First-principles data

elementary step HCOOH* → COOH* + H* on O-covered Ru(0001) with 11.8 preadsorbed O atoms per nm², 1.02 nm² cell / optB88-vdW//rev-vdW-DF2 (remark: not checked against measurements) / reaction energy (each species adsorbed separately) 0.48 eV